Calculated properties

Li8SiO6 (space group P63cm) by DFT (r2SCAN) → mh* (ab plane) 6.3 m₀, effective hole mass along the crystallographic c axis 15 m₀
RbAgHfTe3 (space group P21/m) by r²SCAN+rVV10 → hole eff. mass (b direction) 0.18 m₀, hole mass 2° off [101] 0.81 m₀, hole mass 14° off [10−1] 5.1 m₀
C12H12Br2CdN2 (space group C2/c) by r²SCAN+rVV10 → effective hole mass along a direction tilted 7° from the c axis 3.4 m₀, hole effective mass at 7° from the a* axis 5.4 m₀, hole eff. mass (b direction) 14 m₀
TlCoScCl6 (space group C2) by r²SCAN+U+rVV10 → effective hole mass along a direction tilted 18° from the c axis 0.91 m₀, hole eff. mass (b direction) 2.2 m₀, hole effective mass at 18° from the a* axis 3.4 m₀
TiInSbO6 (space group P-31c) by DFT (r2SCAN) → mh* (ab plane) 8.5 m₀, effective hole mass along the crystallographic c axis 2.8 m₀
parakeldyshite (ZrNa2Si2O7) by DFT (r2SCAN) → hole mass 14° off [11−1] 2.3 m₀, hole effective mass at 18° from the a axis 3.4 m₀, hole effective mass at 20° from the b axis 13 m₀
GaCu2AsSe4 (space group I-42m) by DFT (r2SCAN) → mh* (ab plane) 0.54 m₀, effective hole mass along the crystallographic c axis 2.0 m₀
ZnAcGeI (space group R-3m) by r²SCAN+rVV10 → mh* (ab plane) 1.3 m₀, effective hole mass along the crystallographic c axis 25 m₀
MgTiPd2Bi2 (space group I-42d) by DFT (r2SCAN) → mh* (ab plane) 0.82 m₀, effective hole mass along the crystallographic c axis 0.45 m₀
C7H9N3O2 (space group P-1) by r²SCAN+rVV10 → hole mass 5° off [1−10] 3.1 m₀, effective hole mass along a direction tilted 19° from the c axis 49 m₀
Pb3Li14K2O14 (space group Immm) by DFT (r2SCAN) → hole eff. mass (a direction) 2.2 m₀, effective hole mass along the crystallographic c axis 5.1 m₀, hole eff. mass (b direction) 8.4 m₀
Mo2AgK3O8 (space group P-3m1) by DFT (r2SCAN) → mh* (ab plane) 16 m₀
C16H16F3NO4 (space group P-1) by r²SCAN+rVV10 → effective hole mass along a direction tilted 3° from the c axis 14 m₀
Li2ZrSe3 (space group C2/m) by DFT (r2SCAN) → hole eff. mass (b direction) 0.58 m₀, hole eff. mass (a direction) 0.59 m₀, out-of-plane hole effective mass (⊥ ab) 1.2 m₀
BiAlPt2Zr2 (space group I-42d) by DFT (r2SCAN) → mh* (ab plane) 1.6 m₀, effective hole mass along the crystallographic c axis 2.4 m₀
C12H8ClN3OS (space group P-1) by r²SCAN+rVV10 → hole effective mass at 14° from the b axis 15 m₀, hole effective mass at 11° from the a* axis 26 m₀
Mn(BH4)2 (space group I41/acd) by DFT (r2SCAN) → mh* (ab plane) 4.2 m₀, effective hole mass along the crystallographic c axis 6.2 m₀
PuNa2Br2Cl4 (space group C2/m) by r²SCAN+rVV10 → hole eff. mass (b direction) 1.1 m₀, hole effective mass at 3° from the a axis 1.9 m₀, hole effective mass at 3 degrees from the direction perpendicular to the ab plane 17 m₀
NpI2Br (space group C2/m) by r²SCAN+rVV10 → effective hole mass along a direction tilted 6° from the c axis 0.71 m₀, hole effective mass at 6° from the a* axis 2.8 m₀, hole eff. mass (b direction) 3.7 m₀
SmNaP2S6 (space group P21/c) by DFT (r2SCAN) → effective hole mass along a direction tilted 3° from the c axis 1.9 m₀, hole effective mass at 3° from the a* axis 2.5 m₀, hole eff. mass (b direction) 3.1 m₀
Ag2Rh2TiS6 (space group C2/m) by DFT (r2SCAN) → hole eff. mass (b direction) 0.58 m₀, effective hole mass along the crystallographic c axis 0.89 m₀, hole effective mass perpendicular to the bc plane 3.1 m₀
RbNiCrF6 (space group P312) by r²SCAN+U → mh* (ab plane) 28 m₀, effective hole mass along the crystallographic c axis 45 m₀
NiSn2F6 (space group C2/c) by r²SCAN+U → hole mass 13° off [10−1] 2.2 m₀, hole eff. mass (b direction) 8.2 m₀, hole mass 19° off [101] 9.6 m₀
Cs2Li2GeO4 (space group P-1) by DFT (r2SCAN) → hole effective mass at 17° from the a* axis 3.4 m₀, effective hole mass along a direction tilted 18° from the c axis 4.9 m₀, hole effective mass at 5° from the b axis 32 m₀
Gd2CaPo4 (space group P2/m) by r²SCAN+rVV10 → hole eff. mass (b direction) 0.39 m₀, hole eff. mass (a direction) 0.48 m₀, out-of-plane hole effective mass (⊥ ab) 0.85 m₀
Cu4Ge3SiO12 (space group Pmm2) by r²SCAN+rVV10 → hole eff. mass (a direction) 2.0 m₀, effective hole mass along the crystallographic c axis 4.5 m₀
YBO3 (space group Pnma) by DFT (r2SCAN) → hole eff. mass (b direction) 0.88 m₀, hole eff. mass (a direction) 3.8 m₀, effective hole mass along the crystallographic c axis 4.2 m₀
VNb3RbCl11 (space group Pnma) by r²SCAN+U → hole eff. mass (b direction) 28 m₀, hole eff. mass (a direction) 34 m₀
UKCs2Te4 (space group P2/m) by r²SCAN+rVV10 → effective hole mass along a direction tilted 8° from the c axis 0.90 m₀, hole eff. mass (b direction) 1.1 m₀, hole effective mass at 8° from the a* axis 2.1 m₀
Na3PuO6H2 (space group Fdd2) by DFT (r2SCAN) → hole eff. mass (b direction) 13 m₀, hole eff. mass (a direction) 26 m₀
CrI2Cl (space group C2/m) by r²SCAN+U+rVV10 → hole mass 3° off [101] 0.72 m₀, hole eff. mass (b direction) 0.98 m₀, hole mass 4° off [10−1] 6.7 m₀
BiMg2Na2As (space group P4mm) by r²SCAN+rVV10 → mh* (ab plane) 0.30 m₀, effective hole mass along the crystallographic c axis 3.9 m₀